Computed values

Crystal	Symmetry	Case	Theory	Remark	Result
Sr4BiAsO	I4mm	(110) surface, ending in half a plane of Sr over Sr2BiAsO, from the bulk band edges	HSE06	-	ionization energy 2.53 eV
CaCN2	R-3m	interstitial H, in the growth that favours it most	r2SCAN with HSE06 band edges	-	formation energy with Fermi level in mid gap 2.23 eV
o-HfO2	Pca21, no. 29	Ti_Hf-O_i pair	r2SCAN	Ti_Hf–O_i(-6) may not be converged	metastable transition level above valence band (-5/-6) 5.00 eV
Nb3Se2	I4/mmm, no. 139	-	r2SCAN+rVV10	-	layer strain when freed 0.0 %; layer spacing in the crystal 8.46 Å; shortest contact between layers 3.77 Å
Cl2I2Ta	Immm, no. 71	S_Cl center	r2SCAN+rVV10 with HSE06 band edges	-	emission width at 300 K (hole capture at charge -1) 0.34 eV
SrMoSiO5	C2/c	(110) surface, ending in Sr over O, from the bulk band edges	HSE06	-	ionization energy 1.68 eV
B2O6Zn3	P-1, no. 2	(110) facet, terminated by ZnO over ZnO2	r2SCAN	-	filled surface states above valence top 0.65 eV; tensile surface stress averaged over directions -0.3 N/m
B4Fe	Pnnm, no. 58	(101) facet, terminated by B over B and Fe	r2SCAN	-	tensile surface stress averaged over directions 1.9 N/m